tetragonal UCoAs$_{2}$ (space group P4/nmm)
functional: r²SCAN
wavelength of the dip in R(λ): 530 nm
reflectance at the dip: 47 %

cubic MnNi$_{2}$Zn (space group Fm$\bar{3}$m)
functional: r²SCAN
wavelength of the dip in R(λ): 420 nm
reflectance at the dip: 38 %

rhombohedral La$_{8}$GeTe$_{4}$S$_{3}$ (space group R$\bar{3}$m)
functional: r2SCAN+rVV10
wavelength of the dip in R(λ): 610 nm
reflectance at the dip: 20 %

monoclinic Ag3CeBr2Cl6 (space group C2/m, no. 12)
functional: r2SCAN+rVV10
wavelength of the dip in R(λ): 470 nm
reflectance at the dip: 9 %